First-principles data

With rev-vdW-DF2, we obtain for Mo((CH3)3CN)2(N(CH3)2)2 adsorbed on Mo(110) precovered with 14.3 Zn per nm² (slab cell with a surface area of 1.75 nm²) (remark: this method missed its lab check on clean surfaces; it binds differently on the clean surface) a change in adsorption energy from the clean surface (positive if weaker) of 3.50 eV.
With RPBE//rev-vdW-DF2, we obtain for Ru(CH2CHCHCH) on Ru(0001) with 11.8 preadsorbed O atoms per nm² (slab cell with a surface area of 1.02 nm²) (remark: the same calculation in rev-vdW-DF2 missed its lab check on clean surfaces; it binds differently on the clean surface) a change in adsorption energy from the clean surface (positive if weaker) of 1.23 eV.